First-principles data

Calculations on Pt2Co2GeSi3 (space group Pm) with optB88-vdW yield a V/N of 14.1 Å³ per atom.